Task: estimate the TASK on r²SCAN+rVV10 geometries result for a short-circuited TiN(111)/Hf0.5Zr0.5O2(001)/TiN(111) capacitor with a polar Pca2_1 film and N-terminated electrodes (8 cation planes thick, ordered alloy, rock-salt TiN strained to fit the film, abrupt single-domain model, polarization counted from cubic fluorite, with 1/2 H added for each outermost cation at its top interface) (remark: not checked against measurements; an electrode reconstructed).
Answer: Δ[(φn,top + φn,bottom)/2] between polarization states (up − down) 0.12 eV

Q: What does r²SCAN+rVV10 give for a shorted capacitor of polar (Pca21) Hf0.5Zr0.5O2 (001) between Si-ended CoSi2(001) electrodes (8 cation planes thick, ordered alloy, fluorite-type CoSi2 strained to fit the film, abrupt single-domain model, polarization counted from cubic fluorite, with 1/2 H added for each outermost cation at its top interface) (remark: not checked against measurements; the electrode is strained by up to 5.1%)?
A: The Δ[(φn,top + φn,bottom)/2] between polarization states (up − down) is -0.23 eV, the energy asymmetry between the polar states, E(Pup) − E(P_down) is 0.55 J/m² and the voltage on the top electrode that equalizes the depths of the two ferroelectric wells, to first order is -0.52 V.